Simulation summary

compound & case & method & remark & In 3d XPS binding energy shift vs. the mean over In atoms in the defect-free film [eV] \\
\hline
amorphous InGaZnO4 (cooled at 270 K/ps) & In atom (with a share of the trapped electrons; neighbours O at 2.12, 2.14 and 2.18 Å; nearest metal In at 2.90 Å; 3.11 Å from the defect) at interstitial H (charge -1; as a hydroxyl; nearest metals Ga at 2.5 Å, Ga at 2.6 Å, Zn at 2.6 Å, In at 2.7 Å and Ga at 2.8 Å) & r2SCAN ΔSCF & not checked against measurements; a learned potential made the glass; it may ionize in a larger cell; metals trap two of the electrons, and in HSE06 such forms are almost never as stable as charge +1; includes a lasting rearrangement of the glass; without the cell's charged background, about 0.2 eV higher per unit of positive charge & -0.53 \\